DFT results

formula, functional, remark, energy required to break the bond at T = 0 K [eV]
gas-phase dissociation Mo(NtBu)(OH) → Mo(OH) + NtBu, B2GP-PLYP-D3(BJ)//ωB97X-D3(BJ), not checked against measurements, 5.20
the gas-phase dissociation AlCpH2 → AlH2 + Cp, B2GP-PLYP-D3(BJ)//ωB97X-D3(BJ), not checked against measurements, 3.38